DFT results

compound  functional  energy relative to the starting structure [eV]
Si: silicon with 1 C, 1 F and 1 H added, and 2 Si removed, structure ed0f1a  DFT-r2SCAN  -0.93